Task: estimate the HSE result for hexagonal Sr-Ir compound Sr3Ir (space group P6_322, #182).
Answer: calculated electronic band gap 0.00 eV

Task: estimate the DD-RSH-CAM result for monoclinic Sc3InGa2Al4Sb10 (space group C2, #5).
Answer: calculated lowest direct bandgap 1.118 eV